AlTi3Zn2 [P4/mmm, no. 123] by DFT (PBEsol) -> ρ_0λ within the basal plane 7.948 10⁻¹⁶ Ω m², ρλ product along [001] 20.91 10⁻¹⁶ Ω m², ν_VRH 0.300, polycrystalline longitudinal sound velocity 5.962 km/s, S-wave velocity of the polycrystalline material 3.186 km/s, elastic Debye temperature θ_D 428.5 K
Co2Fe2NiPt [P4/mmm, no. 123] by PET-OMat-S (machine-learned potential) (remark: without LO-TO splitting) -> ω_max(Γ) 274 1/cm
MgNaSb [F-43m, no. 216] by PET-OMat-S (machine-learned potential) -> lowest optical-branch frequency at the BZ center (negative for an imaginary mode) 169.4 1/cm
LaYO2BrI [Imm2] by DFT-LDA -> volume per atom 21.6 Å³/atom
Au5Ta [C2/m, no. 12], at 6 GPa by PET-OMAD-S (machine-learned potential) -> volume per atom 16.5 Å³/atom
Mg4ZrSnO8 [P2/m] by DFT (r2SCAN) -> highest Γ-point phonon frequency of the simulation cell 719.6 1/cm, E_mix (ref. Mg2ZrO4 and Mg2SnO4, both Pbam) 0.638 meV/atom
PdRh2Si2 [P4/mbm, no. 127] by r2SCAN+rVV10 -> heat of formation -0.75 eV per atom
Ti3Fe2Pd [P4/mmm] by MS2 -> DOS near E_F (about ±0.4 eV) 0.579 states/eV per atom
B2 RuTi [Pm-3m, no. 221] by DFT-LDA -> DOS near E_F (about ±0.2 eV) 0.264 states/eV per atom, average Fermi velocity 7.482 10⁵ m/s
Ir2Mg4Sc3Y [Amm2, no. 38], -1.5% biaxial strain in the (010) plane by hybrid DFT (HSE06) -> theoretical energy gap 0.00 eV
N2Ra [C2/c, no. 15] by hybrid DFT (HSE06) -> volume per atom 20.2 Å³/atom
PdCuAl2 [P4/mmm] by PET-OMAD-S (machine-learned potential) -> elastic modulus C44 82.28 GPa, ν_VRH 0.371, polycrystalline longitudinal sound velocity 5.218 km/s, S-wave velocity of the polycrystalline material 2.360 km/s, elastic Debye temperature θ_D 332.5 K
HfS3SnTe [P3m1, no. 156] by DFT-LDA -> heat of formation -0.94 eV per atom
Lu2O7Sn2 [C2/m, no. 12] by SevenNet-l3i5 (machine-learned potential) -> lowest optical-branch frequency at the BZ center (negative for an imaginary mode) -58.06 1/cm
Cu2NiP4PtSr4 [Imm2, no. 44], +2% biaxial strain in the (001) plane by DFT (r2SCAN) -> energy relative to the unstrained structure 7.792 meV/atom, average in-plane stress (tensile positive) 2.994 GPa
Sc3YO6 [R-3] by DFT (r2SCAN) (remark: without LO-TO splitting) -> ω_max(Γ) 676 1/cm
CaInOSr2 [P4/mmm, no. 123] by DFT (r2SCAN) -> volume per atom 26.5 Å³/atom
K2O3Ti [Imm2, no. 44] by DFT (PBEsol) (remark: without LO-TO splitting) -> ω_max(Γ) 823 1/cm
B3N2P [Imm2], +1.2% biaxial strain in the (100) plane by GFN1-xTB (tight binding) -> theoretical energy gap 3.02 eV
HfZrS4 [C2/c] by DD-RSH-CAM -> theoretical E_g^dir 2.060 eV
N2SiZn [R-3m, no. 166], +0.5% uniaxial strain along [11-20] by DFT (PBEsol) -> energy relative to the unstrained structure 0.240 meV/atom, σ (uniaxial, tension positive) 2.312 GPa
Ru3Zr5 [P4/mmm, no. 123], -2.25% uniaxial strain along [110], other dimensions held by WC -> DOS near E_F (about ±0.2 eV) 0.705 states/eV per atom
Ca2SSe [R-3m, no. 166], +1.5% biaxial strain in the (0001) plane by OFR2 -> volume per atom 24.3 Å³/atom
CaMg3Te4 [Pm-3m, no. 221] by vdW-DF3-opt2 -> heat of formation -1.03 eV per atom